Task: estimate the HSE06-D3//r²SCAN+rVV10 result for WCl5 adsorbed on dried amorphous SiO2, with strained, exposed Si and 1.4 free OH per nm² (coverage 0.69 per nm², intact) (remark: the same calculation in r2SCAN+rVV10 missed its lab check; one small patch, and a learned potential made the glass; the surface is metastable, as it has a lower form; at best metastable, as a reacted form is lower in r2SCAN+rVV10; a bond of the surface opens).
Answer: adsorption energy (negative if bound) -1.48 eV